Within DFT-r2SCAN, the fluorite-type RaF2(110) surface (9.0 Å film) is found to have an E_vac − E_VBM of 6.58 eV.

Within TASK, the AuCuF6(010) surface (P21/c, no. 14) (5.5 Å film) is found to have an E_vac − E_VBM of 9.15 eV.

Within DFT-PBEsol, the Na4HgP2(11-20) surface (R-3m, no. 166) (12.4 Å film) is found to have an E_vac − E_VBM of 3.55 eV.

Within rev-vdW-DF2, a 2D slab of HfS2Cl2 (C2/m, no. 12) (2 layers) is found to have an E_vac − E_VBM of 6.26 eV.